Q: What does r2SCAN meta-GGA give for tetragonal RhIr$_3$ [I4/mmm, no. 139]?
A: The average Rh Bader charge is 0.14 e and the average Ir Bader charge is -0.05 e.

Task: estimate the r2SCAN meta-GGA result for monoclinic ZrTi$_3$Nb$_3$ [P2$_1$/m, no. 11].
Answer: calculated E$_{gap}$ 0.0 eV

Task: estimate the r2SCAN meta-GGA result for tetragonal La$_2$Ir$_4$ZnGe$_3$ [P-4m2, no. 115].
Answer: DOS at E$_F$ with SOC 0.59 per eV per atom

Task: estimate the r2SCAN+rVV10 result for rhombohedral KNpCl$_6$ [R-3, no. 148].
Answer: effective mass of electrons in the (001) plane 11 m_e and electron m* (∥ c) 6.7 m_e